Calculated properties

r2SCAN with spin–orbit coupling gives p-type carriers in orthorhombic CaAu2SnSe4 [I222, no. 23] a Seebeck coefficient S at T = 300 K and doping concentration 1e+18 cm⁻³ of 484 μV/K, a Seebeck coefficient S at T = 300 K and doping concentration 1e+19 cm⁻³ of 288 μV/K, a Seebeck coefficient S at T = 300 K and doping concentration 1e+20 cm⁻³ of 113 μV/K and a Seebeck coefficient S at T = 300 K and doping concentration 1e+21 cm⁻³ of 28 μV/K.
r2SCAN with spin–orbit coupling gives n-type conduction in orthorhombic ordered Mg0.5Cd0.5Te [Pmc21, no. 26] a (PF/τ)_max (600 K, abs(S) ≥ 100 μV/K) of 4.4 ×10¹⁰ W/(m K² s).
DFT-r2SCAN predicts that orthorhombic SrCaSn [Pnma, no. 62] has an electron–LO-phonon coupling constant αe of 0.526, an electron polaron binding energy of 9.1 meV, an electron polaron effective mass of 0.28 m0, a hole Fröhlich coupling constant of 0.735, a hole polaron binding energy of 13 meV and a ⟨ħω_LO⟩ of 17 meV.
DFT-r2SCAN gives monoclinic AlPO4 [P21, no. 4] a peak electromechanical coupling k² of the shear thickness mode of 2.4 %, a maximum effective transverse piezoelectric coefficient e31,f of 0.17 C/m2 and a highest piezoelectric harvester figure of merit of 0.82 GPa.